First-principles data

[r²SCAN] orthorhombic Ga7Fe13Mn5Ge3 (space group Pmm2, No. 25): magnetic moment = 1.72 μB per atom
[r2SCAN] two-thirds F-terminated, one-third H-terminated Si(111) surface held at +1% strain: ionisation potential Ip = 6.01 eV, E_vac − E_CBM = 5.32 eV
[r²SCAN] cubic Ga4Mn (space group Im-3m, No. 229), non-spin-polarized: crystallographic density Dx = 6.57 g cm⁻³, cohesive energy (E_coh) = 3.00 eV per atom, DOS at EF = 0.75 per eV per atom
[r²SCAN] orthorhombic CsPH2 (space group Imm2, No. 44): theoretical minimum vertical gap between the valence and conduction bands = 2.34 eV
[r2SCAN+U] monoclinic Na3FeO4 (sodium ferrate(V)) (space group C2/m, No. 12) (remark: the magnetic order is undecided): highest magnetic moment on any atom = 2.84 μB, Js = 0.45 T, absolute DOS spin polarization at EF = 40 %, energy by which FM order is favored over the best competing order = 0.0 meV per magnetic atom
[r²SCAN] monoclinic Be2Gd2O5 (space group C2/c, No. 15): magnetic moment = 0.00 μB per atom
[r²SCAN] EuSi2F (space group R-3m): formation enthalpy = -1.65 eV per atom
[r2SCAN+rVV10] tetragonal ZnRu3Ba2P4 (space group P4/nmm, No. 129): crystallographic density Dx = 6.57 g cm⁻³, energy relative to competing phases = 172 meV atom⁻¹, cohesive energy (E_coh) = 4.89 eV per atom, DOS at EF = 0.29 per eV per atom
[r2SCAN+rVV10] hexagonal GaAuZr (space group P-6m2, No. 187), (0001) face: adsorption energy of H from the exchange-correlation functional chosen for this run = -0.72 eV
[vdW-DF-cx] monoclinic ScSe3 (space group P21/m, No. 11): formation enthalpy = -0.99 eV per atom
[r2SCAN+U] trigonal NiSrTeO6 (space group P312, No. 149): crystallographic density Dx = 5.17 g cm⁻³, energy relative to competing phases = 2 meV atom⁻¹
[r²SCAN] cubic InRh3C (space group Pm-3m, No. 221): crystallographic density Dx = 10.63 g cm⁻³, energy relative to competing phases = 32 meV atom⁻¹, cohesive energy (E_coh) = 5.47 eV per atom, DOS at EF = 0.17 per eV per atom